Calculated properties

crystal, case, method, remark, result
gas-phase conversion of SiHCl₂OCH₃ to SiHCl(OCH₃)₂ via protonolysis by CH₃OH with release of HCl, -, transition-state theory with Eckart tunneling on PBE0-D3(BJ)//ωB97X-D3(BJ), "the same calculation in ωB97M-V missed its lab check on rates; part of the path wasn't followed, so the barrier may be higher", log₁₀ of the rate coefficient in cm³ molecule⁻¹ s⁻¹ at 100 °C in the high-pressure limit -21.6; log₁₀ of the rate coefficient in cm³ molecule⁻¹ s⁻¹ at 200 °C in the high-pressure limit -20.1; log₁₀ of the rate coefficient in cm³ molecule⁻¹ s⁻¹ at 300 °C in the high-pressure limit -19.2; log₁₀ of the rate coefficient in cm³ molecule⁻¹ s⁻¹ at 400 °C in the high-pressure limit -18.5
the gas-phase ligand exchange MoHCp(CO)3 + AlCl3 → MoCpCl(CO)3 + AlHCl2, -, transition-state theory with Eckart tunneling on PW6B95-D3(BJ)//ωB97X-D3(BJ), not checked against measurements, log₁₀ of the rate coefficient in cm³ molecule⁻¹ s⁻¹ at 100 °C in the high-pressure limit -24.1; log₁₀ of the rate coefficient in cm³ molecule⁻¹ s⁻¹ at 200 °C in the high-pressure limit -21.8; log₁₀ of the rate coefficient in cm³ molecule⁻¹ s⁻¹ at 300 °C in the high-pressure limit -20.6; log₁₀ of the rate coefficient in cm³ molecule⁻¹ s⁻¹ at 400 °C in the high-pressure limit -19.7
gas-phase conversion of Al(CH₃)₂Cl to Al(CH₃)₂(PH₂) via protonolysis by PH₃ with release of HCl, -, transition-state theory with Eckart tunneling on PW6B95-D3(BJ)//ωB97X-D3(BJ), the same calculation in ωB97M-V missed its lab check on rates, log₁₀ of the rate coefficient in cm³ molecule⁻¹ s⁻¹ at 100 °C in the high-pressure limit -28.4; log₁₀ of the rate coefficient in cm³ molecule⁻¹ s⁻¹ at 200 °C in the high-pressure limit -25.2; log₁₀ of the rate coefficient in cm³ molecule⁻¹ s⁻¹ at 300 °C in the high-pressure limit -23.1; log₁₀ of the rate coefficient in cm³ molecule⁻¹ s⁻¹ at 400 °C in the high-pressure limit -21.5
bimolecular gas-phase exchange Co(CH₂CHCH₂)(CO)₃ + SiH(CH₃)₃ → CoH(CO)₃ + Si(CH₂CHCH₂)(CH₃)₃, -, transition-state theory with Eckart tunneling on ωB97M-V//ωB97X-D3(BJ), not checked against measurements, log₁₀ of the rate coefficient in cm³ molecule⁻¹ s⁻¹ at 100 °C in the high-pressure limit -33.7; log₁₀ of the rate coefficient in cm³ molecule⁻¹ s⁻¹ at 200 °C in the high-pressure limit -29.8; log₁₀ of the rate coefficient in cm³ molecule⁻¹ s⁻¹ at 300 °C in the high-pressure limit -27.3; log₁₀ of the rate coefficient in cm³ molecule⁻¹ s⁻¹ at 400 °C in the high-pressure limit -25.5
gas-phase oxygen transfer Mo(EtCp)2 + N2O → MoO(EtCp)2 + N2, -, transition-state theory with Eckart tunneling on PW6B95-D3(BJ)//ωB97X-D3(BJ), "the same calculation in ωB97M-V missed its lab check on rates; in ωB97M-V at 300 °C it's limited by collisions, so only an upper bound; needs a change of spin, so may be far slower; another path, which needs no crossing of spins, may set the rate; overstated, as the saddle lies below the reactants; a far lower saddle may exist", "log₁₀ k_∞ at 100 °C (singlet PES, k_∞ in cm³ molec⁻¹ s⁻¹) -9.4; log₁₀ k_∞ at 200 °C (singlet PES, k_∞ in cm³ molec⁻¹ s⁻¹) -9.4; log₁₀ k_∞ at 300 °C (singlet PES, k_∞ in cm³ molec⁻¹ s⁻¹) -9.4; log₁₀ k_∞ at 400 °C (singlet PES, k_∞ in cm³ molec⁻¹ s⁻¹) -9.5"
bimolecular gas-phase exchange AlH₂(CH₃) + SiH₄ → AlH₃ + SiH₃CH₃, -, transition-state theory with Eckart tunneling on ωB97M-V//ωB97X-D3(BJ), not checked against measurements, log₁₀ of the rate coefficient in cm³ molecule⁻¹ s⁻¹ at 100 °C in the high-pressure limit -27.2; log₁₀ of the rate coefficient in cm³ molecule⁻¹ s⁻¹ at 200 °C in the high-pressure limit -24.3; log₁₀ of the rate coefficient in cm³ molecule⁻¹ s⁻¹ at 300 °C in the high-pressure limit -22.3; log₁₀ of the rate coefficient in cm³ molecule⁻¹ s⁻¹ at 400 °C in the high-pressure limit -20.9
"MoO₂Br₂ + HF → MoO(OH)Br₂F (addition, gas phase)", -, transition-state theory with Eckart tunneling on PW6B95-D3(BJ)//ωB97X-D3(BJ), not checked against measurements; may be far slower at low pressure, log₁₀ of the rate coefficient in cm³ molecule⁻¹ s⁻¹ at 100 °C in the high-pressure limit -21.5; log₁₀ of the rate coefficient in cm³ molecule⁻¹ s⁻¹ at 200 °C in the high-pressure limit -19.8; log₁₀ of the rate coefficient in cm³ molecule⁻¹ s⁻¹ at 300 °C in the high-pressure limit -18.6; log₁₀ of the rate coefficient in cm³ molecule⁻¹ s⁻¹ at 400 °C in the high-pressure limit -17.8
the gas-phase ligand exchange AlH(CH3)2 + BBr3 → AlH(CH3)Br + BBr2CH3, -, transition-state theory with Eckart tunneling on CCSD(T)//ωB97X-D3(BJ), "not checked against measurements; overstated, as the saddle lies below the reactants; its basis overbinds saddles with such heavy atoms, so the barrier is probably too low", log₁₀ of the rate coefficient in cm³ molecule⁻¹ s⁻¹ at 100 °C in the high-pressure limit -16.4; log₁₀ of the rate coefficient in cm³ molecule⁻¹ s⁻¹ at 200 °C in the high-pressure limit -16.1; log₁₀ of the rate coefficient in cm³ molecule⁻¹ s⁻¹ at 300 °C in the high-pressure limit -15.8; log₁₀ of the rate coefficient in cm³ molecule⁻¹ s⁻¹ at 400 °C in the high-pressure limit -15.6
homogeneous gas reaction B(CH₃)₃ + CH₃ → B(CH₂)(CH₃)₂ + CH₄ (abstraction route), -, transition-state theory with Eckart tunneling on ωB97M-V//ωB97X-D3(BJ), -, log₁₀ of the rate coefficient in cm³ molecule⁻¹ s⁻¹ at 100 °C in the high-pressure limit -17.9; log₁₀ of the rate coefficient in cm³ molecule⁻¹ s⁻¹ at 200 °C in the high-pressure limit -16.9; log₁₀ of the rate coefficient in cm³ molecule⁻¹ s⁻¹ at 300 °C in the high-pressure limit -16.1; log₁₀ of the rate coefficient in cm³ molecule⁻¹ s⁻¹ at 400 °C in the high-pressure limit -15.6
gas-phase reaction WF6 + Si(OH)(OSiH3)3 → W(OH)F5 + SiF(OSiH3)3, second reactant: a molecular model of a lone silanol; surface modeled: silica, transition-state theory with Eckart tunneling on PW6B95-D3(BJ)//ωB97X-D3(BJ), not checked against measurements; a lower saddle may exist, log₁₀ of the rate coefficient in cm³ molecule⁻¹ s⁻¹ at 100 °C in the high-pressure limit -24.4; log₁₀ of the rate coefficient in cm³ molecule⁻¹ s⁻¹ at 200 °C in the high-pressure limit -22.8; log₁₀ of the rate coefficient in cm³ molecule⁻¹ s⁻¹ at 300 °C in the high-pressure limit -21.7; log₁₀ of the rate coefficient in cm³ molecule⁻¹ s⁻¹ at 400 °C in the high-pressure limit -21.0
gas-phase conversion of SiClF₂CH₃ to SiClF₃ via protonolysis by HF with release of CH₄, -, transition-state theory with Eckart tunneling on CCSD(T)//ωB97X-D3(BJ), the same calculation in ωB97M-V missed its lab check on rates, log₁₀ of the rate coefficient in cm³ molecule⁻¹ s⁻¹ at 100 °C in the high-pressure limit -36.6; log₁₀ of the rate coefficient in cm³ molecule⁻¹ s⁻¹ at 200 °C in the high-pressure limit -31.7; log₁₀ of the rate coefficient in cm³ molecule⁻¹ s⁻¹ at 300 °C in the high-pressure limit -28.6; log₁₀ of the rate coefficient in cm³ molecule⁻¹ s⁻¹ at 400 °C in the high-pressure limit -26.3
the gas-phase ligand exchange SiH(CH3)2(N(CH3)2) + AlH3 → SiH2(CH3)(N(CH3)2) + AlH2(CH3), -, transition-state theory with Eckart tunneling on CCSD(T)//ωB97X-D3(BJ), not checked against measurements, log₁₀ of the rate coefficient in cm³ molecule⁻¹ s⁻¹ at 100 °C in the high-pressure limit -23.1; log₁₀ of the rate coefficient in cm³ molecule⁻¹ s⁻¹ at 200 °C in the high-pressure limit -21.3; log₁₀ of the rate coefficient in cm³ molecule⁻¹ s⁻¹ at 300 °C in the high-pressure limit -20.2; log₁₀ of the rate coefficient in cm³ molecule⁻¹ s⁻¹ at 400 °C in the high-pressure limit -19.3